First-principles data

Compound  Symmetry  Method  Electron band mass [m₀]
ordered Hf0.75Zr0.25O2  P1  PBEsol  1.85
LaSc3Co4Te4  P-43m  PBE  0.65